According to r2SCAN+rVV10, Bi3MnSe6 in R3 has a plasma frequency ωp of 1.27 eV, a root-mean-square Fermi velocity of 2.38 ×10⁵ m/s, a figure of merit ρ0λ of 76.8 ×10⁻¹⁶ Ω m², a smallest principal plasma frequency of 1.26 eV, a largest principal plasma frequency of 1.28 eV and a product of bulk resistivity and mean free path (ρ0λ) along the optimal axis of 76.4 ×10⁻¹⁶ Ω m². According to DFT (r2SCAN), Ag4Au3Sn2 in No. 12 has a plasma frequency ωp of 6.20 eV, a root-mean-square Fermi velocity of 10.1 ×10⁵ m/s, a figure of merit ρ0λ of 13.6 ×10⁻¹⁶ Ω m², a smallest principal plasma frequency of 5.59 eV, a largest principal plasma frequency of 6.51 eV and a product of bulk resistivity and mean free path (ρ0λ) along the optimal axis of 12.4 ×10⁻¹⁶ Ω m². According to r2SCAN+rVV10, Fe2VSe4 in No. 8 has a plasma frequency ωp of 1.44 eV, a root-mean-square Fermi velocity of 1.88 ×10⁵ m/s, a figure of merit ρ0λ of 53.4 ×10⁻¹⁶ Ω m², a smallest principal plasma frequency of 0.36 eV, a largest principal plasma frequency of 2.37 eV and a product of bulk resistivity and mean free path (ρ0λ) along the optimal axis of 20.2 ×10⁻¹⁶ Ω m². According to DFT (r2SCAN), SrPd5Si2 in No. 71 has a plasma frequency ωp of 4.15 eV, a root-mean-square Fermi velocity of 5.51 ×10⁵ m/s, a figure of merit ρ0λ of 16.8 ×10⁻¹⁶ Ω m², a smallest principal plasma frequency of 3.16 eV, a largest principal plasma frequency of 5.53 eV and a product of bulk resistivity and mean free path (ρ0λ) along the optimal axis of 10.2 ×10⁻¹⁶ Ω m². According to DFT (r2SCAN), Co2GaGe2 in No. 15 has a plasma frequency ωp of 1.23 eV, a root-mean-square Fermi velocity of 1.67 ×10⁵ m/s, a figure of merit ρ0λ of 63.1 ×10⁻¹⁶ Ω m², a smallest principal plasma frequency of 0.99 eV, a largest principal plasma frequency of 1.47 eV and a product of bulk resistivity and mean free path (ρ0λ) along the optimal axis of 53.9 ×10⁻¹⁶ Ω m². According to DFT (r2SCAN), NiAgSb4 in No. 14 has a plasma frequency ωp of 4.21 eV, a root-mean-square Fermi velocity of 5.40 ×10⁵ m/s, a figure of merit ρ0λ of 15.9 ×10⁻¹⁶ Ω m², a smallest principal plasma frequency of 4.11 eV, a largest principal plasma frequency of 4.32 eV and a product of bulk resistivity and mean free path (ρ0λ) along the optimal axis of 15.3 ×10⁻¹⁶ Ω m². According to DFT (r2SCAN), Gd2OsIrP2O2 in No. 115 has a plasma frequency ωp of 2.97 eV, a root-mean-square Fermi velocity of 6.19 ×10⁵ m/s, a figure of merit ρ0λ of 34.5 ×10⁻¹⁶ Ω m², a smallest principal plasma frequency of 0.55 eV, a largest principal plasma frequency of 3.62 eV and a product of bulk resistivity and mean free path (ρ0λ) along the optimal axis of 23.3 ×10⁻¹⁶ Ω m². According to DFT (r2SCAN), Pd2PtAu6 in C2/m has a plasma frequency ωp of 6.03 eV, a root-mean-square Fermi velocity of 8.88 ×10⁵ m/s, a figure of merit ρ0λ of 12.5 ×10⁻¹⁶ Ω m², a smallest principal plasma frequency of 5.50 eV, a largest principal plasma frequency of 6.45 eV and a product of bulk resistivity and mean free path (ρ0λ) along the optimal axis of 11.6 ×10⁻¹⁶ Ω m². According to DFT (r2SCAN), ScGaGe in No. 63 has a plasma frequency ωp of 5.25 eV, a root-mean-square Fermi velocity of 6.06 ×10⁵ m/s, a figure of merit ρ0λ of 12.4 ×10⁻¹⁶ Ω m², a smallest principal plasma frequency of 4.23 eV, a largest principal plasma frequency of 6.78 eV and a product of bulk resistivity and mean free path (ρ0λ) along the optimal axis of 7.81 ×10⁻¹⁶ Ω m². According to DFT (r2SCAN), MoNi2Rh in No. 59 has a plasma frequency ωp of 3.60 eV, a root-mean-square Fermi velocity of 2.60 ×10⁵ m/s, a figure of merit ρ0λ of 11.5 ×10⁻¹⁶ Ω m², a smallest principal plasma frequency of 2.78 eV, a largest principal plasma frequency of 4.46 eV and a product of bulk resistivity and mean free path (ρ0λ) along the optimal axis of 8.02 ×10⁻¹⁶ Ω m². According to DFT (r2SCAN), HfPt6Sb in P4/mmm has a plasma frequency ωp of 2.80 eV, a root-mean-square Fermi velocity of 3.51 ×10⁵ m/s, a figure of merit ρ0λ of 23.7 ×10⁻¹⁶ Ω m², a smallest principal plasma frequency of 1.96 eV, a largest principal plasma frequency of 3.13 eV and a product of bulk resistivity and mean free path (ρ0λ) along the optimal axis of 18.5 ×10⁻¹⁶ Ω m². At the DFT (r2SCAN) level, Sr2Ni4ZnAs3 in P-4m2 shows a plasma frequency ωp of 3.76 eV, a root-mean-square Fermi velocity of 4.08 ×10⁵ m/s, a figure of merit ρ0λ of 15.1 ×10⁻¹⁶ Ω m², a smallest principal plasma frequency of 2.78 eV, a largest principal plasma frequency of 4.16 eV and a product of bulk resistivity and mean free path (ρ0λ) along the optimal axis of 12.2 ×10⁻¹⁶ Ω m². At the DFT (r2SCAN) level, epsilon-ytterbium(III) sulfide shows a plasma frequency ωp of 0.67 eV, a root-mean-square Fermi velocity of 1.14 ×10⁵ m/s, a figure of merit ρ0λ of 192 ×10⁻¹⁶ Ω m², a smallest principal plasma frequency of 0.47 eV, a largest principal plasma frequency of 0.74 eV and a product of bulk resistivity and mean free path (ρ0λ) along the optimal axis of 166 ×10⁻¹⁶ Ω m². At the DFT (r2SCAN) level, Ti6AlAs2 in No. 189 shows a plasma frequency ωp of 2.09 eV, a root-mean-square Fermi velocity of 2.80 ×10⁵ m/s, a figure of merit ρ0λ of 31.9 ×10⁻¹⁶ Ω m², a smallest principal plasma frequency of 1.58 eV, a largest principal plasma frequency of 2.86 eV and a product of bulk resistivity and mean free path (ρ0λ) along the optimal axis of 17.3 ×10⁻¹⁶ Ω m². According to DFT (r2SCAN), Ca2CuAuAs2 in No. 187 has a plasma frequency ωp of 0.66 eV, a root-mean-square Fermi velocity of 4.82 ×10⁵ m/s, a figure of merit ρ0λ of 629 ×10⁻¹⁶ Ω m², a smallest principal plasma frequency of 0.23 eV, a largest principal plasma frequency of 0.79 eV and a product of bulk resistivity and mean free path (ρ0λ) along the optimal axis of 459 ×10⁻¹⁶ Ω m². According to r2SCAN+rVV10, Pt2Bi3 in No. 167 has a plasma frequency ωp of 3.97 eV, a root-mean-square Fermi velocity of 6.13 ×10⁵ m/s, a figure of merit ρ0λ of 20.3 ×10⁻¹⁶ Ω m², a smallest principal plasma frequency of 3.88 eV, a largest principal plasma frequency of 4.14 eV and a product of bulk resistivity and mean free path (ρ0λ) along the optimal axis of 19.1 ×10⁻¹⁶ Ω m². According to DFT (r2SCAN), Li5Tl2 in No. 166 has a plasma frequency ωp of 5.73 eV, a root-mean-square Fermi velocity of 8.40 ×10⁵ m/s, a figure of merit ρ0λ of 13.0 ×10⁻¹⁶ Ω m², a smallest principal plasma frequency of 5.50 eV, a largest principal plasma frequency of 5.84 eV and a product of bulk resistivity and mean free path (ρ0λ) along the optimal axis of 12.6 ×10⁻¹⁶ Ω m². According to r2SCAN+U, Ag3Ni3TeO8 in C2/m has a plasma frequency ωp of 1.60 eV, a root-mean-square Fermi velocity of 2.41 ×10⁵ m/s, a figure of merit ρ0λ of 47.3 ×10⁻¹⁶ Ω m², a smallest principal plasma frequency of 1.52 eV, a largest principal plasma frequency of 1.67 eV and a product of bulk resistivity and mean free path (ρ0λ) along the optimal axis of 44.0 ×10⁻¹⁶ Ω m². At the DFT (r2SCAN) level, BaMg9Au3 in C2/m shows a plasma frequency ωp of 4.02 eV, a root-mean-square Fermi velocity of 5.43 ×10⁵ m/s, a figure of merit ρ0λ of 18.1 ×10⁻¹⁶ Ω m², a smallest principal plasma frequency of 3.70 eV, a largest principal plasma frequency of 4.43 eV and a product of bulk resistivity and mean free path (ρ0λ) along the optimal axis of 15.7 ×10⁻¹⁶ Ω m². According to DFT (r2SCAN), CaGaTeO6 in No. 163 has a plasma frequency ωp of 0.89 eV, a root-mean-square Fermi velocity of 0.78 ×10⁵ m/s, a figure of merit ρ0λ of 51.8 ×10⁻¹⁶ Ω m², a smallest principal plasma frequency of 0.73 eV, a largest principal plasma frequency of 1.15 eV and a product of bulk resistivity and mean free path (ρ0λ) along the optimal axis of 32.8 ×10⁻¹⁶ Ω m². According to DFT (r2SCAN), VIr2Al8 in Immm has a plasma frequency ωp of 2.60 eV, a root-mean-square Fermi velocity of 5.15 ×10⁵ m/s, a figure of merit ρ0λ of 41.8 ×10⁻¹⁶ Ω m², a smallest principal plasma frequency of 1.40 eV, a largest principal plasma frequency of 3.88 eV and a product of bulk resistivity and mean free path (ρ0λ) along the optimal axis of 21.4 ×10⁻¹⁶ Ω m². At the DFT (r2SCAN) level, Mn3Zn22 in No. 12 shows a plasma frequency ωp of 3.66 eV, a root-mean-square Fermi velocity of 5.43 ×10⁵ m/s, a figure of merit ρ0λ of 21.7 ×10⁻¹⁶ Ω m², a smallest principal plasma frequency of 2.86 eV, a largest principal plasma frequency of 4.02 eV and a product of bulk resistivity and mean free path (ρ0λ) along the optimal axis of 18.4 ×10⁻¹⁶ Ω m². At the DFT (r2SCAN) level, Ca2Ag3InGa4 in No. 115 shows a plasma frequency ωp of 5.73 eV, a root-mean-square Fermi velocity of 8.27 ×10⁵ m/s, a figure of merit ρ0λ of 12.7 ×10⁻¹⁶ Ω m², a smallest principal plasma frequency of 4.97 eV, a largest principal plasma frequency of 6.08 eV and a product of bulk resistivity and mean free path (ρ0λ) along the optimal axis of 11.0 ×10⁻¹⁶ Ω m². According to r2SCAN+rVV10, CdP15 in No. 2 has a plasma frequency ωp of 1.12 eV, a root-mean-square Fermi velocity of 1.84 ×10⁵ m/s, a figure of merit ρ0λ of 83.0 ×10⁻¹⁶ Ω m², a smallest principal plasma frequency of 0.89 eV, a largest principal plasma frequency of 1.35 eV and a product of bulk resistivity and mean free path (ρ0λ) along the optimal axis of 64.1 ×10⁻¹⁶ Ω m². According to DFT (r2SCAN), TiNiRuIr in Pmmm has a plasma frequency ωp of 5.81 eV, a root-mean-square Fermi velocity of 4.59 ×10⁵ m/s, a figure of merit ρ0λ of 7.43 ×10⁻¹⁶ Ω m², a smallest principal plasma frequency of 4.99 eV, a largest principal plasma frequency of 6.21 eV and a product of bulk resistivity and mean free path (ρ0λ) along the optimal axis of 6.26 ×10⁻¹⁶ Ω m². At the DFT (r2SCAN) level, Sc2CoSi2 in No. 55 shows a plasma frequency ωp of 2.04 eV, a root-mean-square Fermi velocity of 2.28 ×10⁵ m/s, a figure of merit ρ0λ of 29.4 ×10⁻¹⁶ Ω m², a smallest principal plasma frequency of 1.53 eV, a largest principal plasma frequency of 2.27 eV and a product of bulk resistivity and mean free path (ρ0λ) along the optimal axis of 23.0 ×10⁻¹⁶ Ω m². At the DFT (r2SCAN) level, Pd3Ge in No. 62 shows a plasma frequency ωp of 2.46 eV, a root-mean-square Fermi velocity of 4.40 ×10⁵ m/s, a figure of merit ρ0λ of 37.8 ×10⁻¹⁶ Ω m², a smallest principal plasma frequency of 2.35 eV, a largest principal plasma frequency of 2.54 eV and a product of bulk resistivity and mean free path (ρ0λ) along the optimal axis of 35.5 ×10⁻¹⁶ Ω m². At the DFT (r2SCAN) level, Ba5Al5Si in No. 187 shows a plasma frequency ωp of 2.17 eV, a root-mean-square Fermi velocity of 4.63 ×10⁵ m/s, a figure of merit ρ0λ of 53.2 ×10⁻¹⁶ Ω m², a smallest principal plasma frequency of 1.89 eV, a largest principal plasma frequency of 2.30 eV and a product of bulk resistivity and mean free path (ρ0λ) along the optimal axis of 49.2 ×10⁻¹⁶ Ω m². At the DFT (r2SCAN) level, Sc2Pd5Au5 in No. 12 shows a plasma frequency ωp of 4.09 eV, a root-mean-square Fermi velocity of 5.93 ×10⁵ m/s, a figure of merit ρ0λ of 19.2 ×10⁻¹⁶ Ω m², a smallest principal plasma frequency of 3.50 eV, a largest principal plasma frequency of 4.36 eV and a product of bulk resistivity and mean free path (ρ0λ) along the optimal axis of 16.9 ×10⁻¹⁶ Ω m². At the DFT (r2SCAN) level, Sr2Rh4InGe3 in No. 115 shows a plasma frequency ωp of 3.75 eV, a root-mean-square Fermi velocity of 4.71 ×10⁵ m/s, a figure of merit ρ0λ of 17.6 ×10⁻¹⁶ Ω m², a smallest principal plasma frequency of 2.99 eV, a largest principal plasma frequency of 4.08 eV and a product of bulk resistivity and mean free path (ρ0λ) along the optimal axis of 14.4 ×10⁻¹⁶ Ω m². According to DFT (r2SCAN), La2AgAl2 in No. 12 has a plasma frequency ωp of 2.38 eV, a root-mean-square Fermi velocity of 2.77 ×10⁵ m/s, a figure of merit ρ0λ of 26.6 ×10⁻¹⁶ Ω m², a smallest principal plasma frequency of 2.23 eV, a largest principal plasma frequency of 2.61 eV and a product of bulk resistivity and mean free path (ρ0λ) along the optimal axis of 21.7 ×10⁻¹⁶ Ω m². According to DFT (r2SCAN), KPuN2 in R-3m has a plasma frequency ωp of 2.20 eV, a root-mean-square Fermi velocity of 3.03 ×10⁵ m/s, a figure of merit ρ0λ of 37.1 ×10⁻¹⁶ Ω m², a smallest principal plasma frequency of 0.08 eV, a largest principal plasma frequency of 2.69 eV and a product of bulk resistivity and mean free path (ρ0λ) along the optimal axis of 24.7 ×10⁻¹⁶ Ω m².